First-principles data

| formula | method | dipole moment [D] |
|---|---|---|
| gaseous Ti(SiH3)Cl3 | ωB97X-D3(BJ) | 0.35 |